Calculated properties

When an N atom (in C7H11HfN; bonded to 2 C and Hf; accepting an H bond from O) of the adsorbed product of the step O-Hf(C5H5)(NMe2)2* + H → O-Hf(C5H5)(NMe2)* + HNMe2 (earlier: HfCp(NMe2)3 binds at O-H and loses NMe2 as HNMe2) on α-cristobalite SiO2(101) surface with 4.9 single silanol groups per nm² (surface coverage 0.61 nm⁻²) is calculated with HSE06 ΔSCF on r2SCAN+rVV10 geometries (remark: not checked against measurements; the product may have lower forms), the core-level N 1s binding-energy shift (relative to N bonded to 2 C and Hf in gaseous HfCp(NMe2)3, a mean over 3 such atoms) is 0.11 eV.

When an N atom (in a molecule with no bond to the surface; bonded to 2 C and Hf; one of 4 alike) of intact adsorbed Hf(NEt2)4 on β-Si3N4(0001) (6.0 NH2/nm², 6.0 NH/nm²) (surface coverage 0.67 nm⁻²) is calculated with HSE06 ΔSCF on r2SCAN+rVV10 geometries (remark: not checked against measurements), the core-level N 1s binding-energy shift (relative to N bonded to 2 C and Hf in gaseous Hf(NEt2)4) is -0.71 eV.

When an N atom (in C9H17N2Zr; bonded to 2 C and Zr) of the adsorbed product of the step O-H* + ZrCp(NMe2)3 → O-Zr(C5H5)(NMe2)2* + HNMe2 on hydroxyl-covered monoclinic ZrO2(001) with a bridging OH density of 7.5 × 10¹⁴ cm⁻² (surface coverage 0.93 nm⁻²) is calculated with PBEsol ΔSCF on r2SCAN+rVV10 geometries (remark: not checked against measurements; the product may have lower forms), the core-level N 1s binding-energy shift (relative to N bonded to 2 C and Zr in gaseous ZrCp(NMe2)3, a mean over 3 such atoms) is -0.55 eV.

When an N atom (bonded to 2 C and Sn, and to Ge of the surface; one of 2 alike) of intact adsorbed Sn(NMe2)4 on Ge(100)-p(2×2) (clean, buckled dimers) (surface coverage 0.78 nm⁻²) is calculated with r2SCAN ΔSCF on r2SCAN+rVV10 geometries (remark: not checked against measurements; at best metastable, as a reacted form is lower; less sure, as electrons probably drifted into a level that the hole pulls down), the core-level N 1s binding-energy shift (relative to N bonded to 2 C and Sn in gaseous Sn(NMe2)4) is 0.57 eV and the final-state (screening) part of the N 1s shift (relative to N bonded to 2 C and Sn in gaseous Sn(NMe2)4) is -2.50 eV.

When an N atom (bonded to 2 C, and to In of the surface) of intact adsorbed pyridine on clean InP(110) (surface coverage 0.68 nm⁻²) is calculated with HSE06 ΔSCF on r2SCAN+rVV10 geometries (remark: not checked against measurements; less sure, as electrons probably drifted into a level that the hole pulls down), the core-level N 1s binding-energy shift (relative to N bonded to 2 C in gaseous pyridine) is 0.17 eV.

We ran RPBE ΔSCF on r2SCAN+rVV10 geometries on an N atom (bonded to H, N and C, and to Cu of the surface) of intact adsorbed tBuNHNH2 on bare Cu(111) (coverage 1.14 per nm²) (remark: not checked against measurements) and found that its core-level N 1s binding-energy shift (relative to N bonded to H, N and C in gaseous tBuNHNH2, after adding the adsorbate-free surface's work function) is 0.08 eV.

When Be_i–Sc_Ga in gallium mononitride (GaN) (charge +2, atom: N with 1 Be at 1.63 Å, 3 Ga at 2.02 to 2.03 Å and 1 Sc at 2.16 Å, 1.6 Å from the defect) is calculated with HSE06 ΔSCF on r2SCAN geometries (remark: such values missed their lab check), the core-level N 1s binding-energy shift (relative to the perfect crystal) is 1.21 eV.

We ran RPBE ΔSCF on r2SCAN+rVV10 geometries on an N atom (in F2N; bonded to 2 F, and to Pd of the surface) of reacted NF3 (split into F2N (on Pd) and F (on Pd)) on bare Pd(111) (coverage 0.95 per nm²) (remark: not checked against measurements; other products may be lower) and found that its core-level N 1s binding-energy shift (relative to N bonded to 3 F in gaseous NF3, after adding the adsorbate-free surface's work function) is -8.16 eV.

When an N atom (bonded to H and 2 C, and to Ru of the surface) of intact adsorbed HNEtMe on Ru(0001) slab with an ordered (2×2) overlayer of O adatoms in threefold hcp positions (¼ monolayer) (surface coverage 0.99 nm⁻²) is calculated with RPBE ΔSCF on r2SCAN+rVV10 geometries (remark: not checked against measurements), the core-level N 1s binding-energy shift (relative to N bonded to H and 2 C in gaseous HNEtMe, after adding the adsorbate-free surface's work function) is 0.06 eV.

We ran r2SCAN ΔSCF on HSE06 geometries on an N atom (bonded to 3 Si at 1.71 to 1.76 Å; 3.6 Å from the defect's centre; 5.3 Å into the amorphous Si3N4 from the interface at the N face (000-1) of GaN) at an N vacancy (charge -1; 3.7 Å into the amorphous Si3N4 from the interface at the Ga face (0001) of GaN) in a stack of Si3N4 on the polar planes of GaN (remark: atoms' shifts narrowly missed their lab check; one small model of the interface; includes a wider rearrangement of the stack; atoms move off their sites; a lower structure may be missing) and found that its core-level N 1s binding-energy shift (relative to the same atom without the defect) is -0.44 eV.

When an N atom (bonded to 1 Al at 1.88 Å and 3 Ga at 1.92 to 1.95 Å; 3.4 Å from the defect's centre; 3.9 Å into the Al0.25Ga0.75N from the interface at the metal face (0001) of Al0.25Ga0.75N) at a Ga dangling bond (backed by three N) with Si in place of the Ga (charge 0; 0.5 Å into the Al0.25Ga0.75N from the interface at the metal face (0001) of Al0.25Ga0.75N) in a stack of SiO2 on the polar planes of Al0.25Ga0.75N is calculated with r2SCAN ΔSCF on HSE06 geometries (remark: atoms' shifts narrowly missed their lab check; one small model of the interface), the core-level N 1s binding-energy shift (relative to the same atom without the defect) is -0.04 eV.

We ran RPBE ΔSCF on r2SCAN+rVV10 geometries on an N atom (bonded to N and O, and to 2 W of the surface) of intact adsorbed N2O on bare W(110) surface (surface coverage 0.88 nm⁻²) (remark: not checked against measurements; at best metastable, as a reacted form is lower) and found that its core-level N 1s binding-energy shift (relative to N bonded to N and O in gaseous N2O, after adding the adsorbate-free surface's work function) is -7.59 eV.

We ran PBEsol ΔSCF on r2SCAN+rVV10 geometries on an N atom (bonded to 2 H and C, and to Al of the surface) of intact adsorbed EtNH2 on amorphous Al2O3 with 7.2 OH per nm² (coverage 0.90 per nm²) (remark: not checked against measurements; one small patch, and a learned potential made the glass; the surface is metastable, as it has a lower form) and found that its core-level N 1s binding-energy shift (relative to N bonded to 2 H and C in gaseous EtNH2) is 1.04 eV.

We ran HSE06 ΔSCF on r2SCAN+rVV10 geometries on an N atom (bonded to 2 C and Ta; N-C 1.45 Å, N-Ta 2.06 Å; one of 4 alike) of intact adsorbed Ta(NMe2)5 on Si(100)-(2×1), with one OH and one H on each dimer, and every OH on the same side of the row (coverage 0.85 per nm²) (remark: not checked against measurements; the surface is metastable, as it has a lower form) and found that its core-level N 1s binding-energy shift (relative to N bonded to 2 C and Ta in gaseous Ta(NMe2)5, a mean over 5 such atoms) is -0.94 eV.

We ran r2SCAN ΔSCF on HSE06 geometries on an N atom (bonded to 1 Al at 1.90 Å and 3 Ga at 1.95 to 1.96 Å; 3.2 Å from the defect's centre; 1.0 Å into the Al0.25Ga0.75N from the interface at the Ga face (0001) of GaN) at an N vacancy (charge 0; spin moment 1 μB; 1.0 Å into the Al0.25Ga0.75N from the interface at the Ga face (0001) of GaN) in a stack of epitaxial Al0.25Ga0.75N on GaN(0001) with no misfit strain relaxation (remark: atoms' shifts narrowly missed their lab check; one small model of the interface; the alloy is an ordered stand-in; the mean of any spin-split line) and found that its core-level N 1s binding-energy shift (relative to the same atom without the defect) is -0.16 eV.

We ran r2SCAN ΔSCF on r2SCAN+rVV10 geometries on an N atom (bonded to 2 C and Si, and to Al of the surface) of intact adsorbed SiH3(NiPr2) on bare AlN(10-10) (coverage 1.08 per nm²) (remark: not checked against measurements; at best metastable, as a reacted form is lower) and found that its core-level N 1s binding-energy shift (relative to N bonded to 2 C and Si in gaseous SiH3(NiPr2)) is 1.19 eV, its initial-state part of the N 1s shift (relative to N bonded to 2 C and Si in gaseous SiH3(NiPr2)) is 2.69 eV and its final-state (screening) part of the N 1s shift (relative to N bonded to 2 C and Si in gaseous SiH3(NiPr2)) is -1.50 eV.